Simulation summary

At the r2SCAN+rVV10 on rescaled rev-vdW-DF2 geometries level, inward diffusion of H at the stepped Mo(321) surface (the most weakly bound atom of an adsorbed layer of 14.4 H atoms/nm² (8 per cell), with the others left on the surface, from its most stable site up to 2.15 Å deep to that 2.15 to 4.3 Å deep) (remark: not checked against measurements) shows an overall barrier (without zero-point energy) of 0.50 eV. According to transition-state theory on rev-vdW-DF2//r2SCAN+rVV10, dicarbonyl(cyclopentadienyl)(ethyl)ruthenium adsorbed on a full inhibitor layer of acetic acid (bound by AcOH + NH2* → C2H3O2* + NH3; 4.3 per nm²), less one molecule per cell, on amorphous Si$_{3}$N$_{4}$ film surface with NH$_{2}$ and NH site densities of 4.3 and 4.3 nm⁻², respectively (supercell area of 1.16 nm²) (remark: not checked against measurements; one patch of a glass that a learned potential made; the slab has a lower form; with estimated vibrations) has a Arrhenius activation energy of molecular desorption (250 °C) of 0.61 eV, a log10 of the rate constant of molecular desorption in s⁻¹ (150 °C) of 10.7, a log10 of the rate constant of molecular desorption in s⁻¹ (250 °C) of 12.1 and a log10 of the rate constant of molecular desorption in s⁻¹ (350 °C) of 13.0. According to HSE06 (relaxed in HSE06), low-density amorphous InGaZnO$_{4}$ (mass density 5.24 g/cm³) containing an H_i defect (independent structural model 6 with 168 atoms) (remark: a learned potential made the glass; not checked against measurements; the RPA puts such levels lower in energy; corrected for the glass's own relaxation) has a transition level below conduction band (+1/-1, between each charge's most stable site, counting only the hydride at -1) of -0.50 eV and a transition level below conduction band (+1/-1, between each charge's most stable site) of -0.25 eV. At the HSE06 level, Ag incorporated on the Si sublattice in zinc-blende GeSi (atomically ordered alloy, global-minimum geometry for each charge state q) (remark: the spin is unsure; not checked against measurements) shows a transition level above the valence band top at a hydrostatic volume change of -1.5% (+1/0) of 0.197 eV, a transition level above the valence band top at a hydrostatic volume change of +1.5% (+1/0) of 0.202 eV, a transition level above the valence band top at -1% strain under uniaxial stress along [110] in the most favourable orientation (+1/0) of 0.185 eV and a transition level above the valence band top at +1% strain under uniaxial stress along [110] in the most favourable orientation (+1/0) of 0.133 eV. According to r2SCAN, Ti incorporated on the Hf sublattice adjacent to N at an interstitial site in monoclinic HfO$_{2}$ (charge -1, at a 3-fold site of O, C1 symmetry, local vibrational mode: the only one, mainly a stretch of O-N) (remark: its lab check passed, but had no case like this; the structure may be metastable in r2SCAN) has an isotope shift of the harmonic wavenumber (¹⁵N in place of ¹⁴N at the defect's N) of -16.7 cm-1 and an isotope shift of the harmonic wavenumber (¹⁸O in place of ¹⁶O at an O 1.46 Å from the defect's N) of -21.9 cm-1. According to r2SCAN+rVV10, ZrCp(NMe2)3 adsorbed on α-cristobalite SiO2(101) with 4.9 Si-CH3 per nm² (associative (non-dissociative) adsorption at 0.61 nm⁻²) has a shortest nonbonded distance from adsorbate Zr to surface H of 3.34 Å, a largest change in Zr-C bond length on adsorption of -0.053 Å, a largest change in Zr-N bond length on adsorption of 0.010 Å and a largest change in C-N bond length on adsorption of 0.010 Å. At the ωB97M-V//PBE0-D3(BJ) level, the gas-phase reaction InMe2(NEtMe) → InMe2(NHMe) + C2H4 (remark: not checked against measurements) shows an activation enthalpy at 298 K (one step) of 262.7 kJ/mol, a Gibbs energy of activation at 298 K and 1 bar (one step) of 263 kJ/mol, a Gibbs energy of activation at 500 K and 1 bar (one step) of 263 kJ/mol and a Gibbs energy of activation at 700 K and 1 bar (one step) of 263 kJ/mol. According to ωB97M-V//ωB97X-D3(BJ), dissociative ionization of gaseous Rh(CO) by electron impact yielding Rh⁺ + CO + 2 e⁻ (remark: not checked against measurements; an atom's spin-orbit lowering may be too small) has a thermochemical threshold energy at 0 K of 9.26 eV. According to r2SCAN + Landauer transport, the HCP Ru (0001)/BCC Mo (110) heterostructure (lower crystal first, 15:14 ratio of surface cells, max. strain 1.4%, 11° between close-packed directions of adjacent crystals) (remark: this method missed its lab check; an idealized interface) has a specific resistance of 0.821 fΩ m², a mean electron reflection probability (incident from the lower Ru) of 61.2 %, a mean electron reflection probability (incident from the upper Mo) of 45.1 % and a Landauer conductance per area of 0.6473 ×10¹⁵ S/m². According to ωB97M(2)//PBE0-D3(BJ), the gas-phase reaction BCl3 + H2S → BCl2(SH) + HCl (remark: not checked against measurements; the barrier from the reactants' complex may be much higher) has an activation enthalpy at 298 K (one step, from separated reactants) of 93.4 kJ/mol. At the rev-vdW-DF2 level, the surface reaction Ru(CH$_{2}$CHCHCH$_{2}$)_ads → Ru(CH$_{2}$CHCHCH)_ads + H_ads on single-crystal Ru(10$\bar{1}$5) (remark: this method missed its lab check) shows an activation barrier from the adsorbed reactant of 0.58 eV. At the B2GP-PLYP-D3(BJ)//ωB97X-D3(BJ) level, the gas-phase dissociative electron attachment e⁻ + Pd(allyl)F → Pd(allyl) + F⁻ (remark: not checked against measurements) shows a thermochemical threshold energy at 0 K of 1.16 eV. According to LDA + Kubo-Greenwood on PBEsol geometries, randomly placed interstitial O atoms in NiSi (space group Pnma) (6.2 per 100 lattice sites, atoms at rest, averaged over directions) (remark: not checked against measurements; a cell changed shape, which a film might not allow; not fully relaxed) has a residual resistivity of 113 μΩ cm and a residual resistivity per defect concentration of 18 μΩ cm per % of sites. At the transition-state theory on HSE06-D3(BJ)//r2SCAN+rVV10 level, the reaction SiH2Cl2(g) → SiHCl2* + H* (dissociative adsorption) at the two atoms of one dimer (bare Si and bare Si) on clean Si(001)-(2×1) surface with a nearby As atom in the nearest equivalent top site without a bond to the reaction site (surface supercell of 2.36 nm²) (remark: r2SCAN+rVV10 missed its lab check on barriers) shows a log10 of the rate constant of crossing the barrier in s⁻¹ (from the adsorbed state, 800 °C) of 11.4 and a log10 of the rate constant of crossing the barrier in s⁻¹ (from the adsorbed state, 1000 °C) of 11.5. At the scalar-relativistic ωB97M-V level, an isolated neutral O–Mn atom pair (lowest-energy electronic solution found, vs. two non-interacting atoms) (remark: not checked against measurements) shows an interaction energy (0.125 Å apart) of 9827.7 eV, an interaction energy (0.15 Å apart) of 7143.1 eV, an interaction energy (0.2 Å apart) of 4078.1 eV, an interaction energy (0.25 Å apart) of 2519.7 eV, an interaction energy (0.3 Å apart) of 1666.1 eV and an interaction energy (0.35 Å apart) of 1162.1 eV. According to optB88-vdW//r2SCAN+rVV10, HfCl4 adsorbed on amorphous WO3 with 4.1 OH per nm² (a model of tungsten's native oxide) (1.46 nm² cell) (remark: not checked against measurements; one patch of a glass that a learned potential made) has a molecular adsorption energy (negative if bound) of -1.22 eV.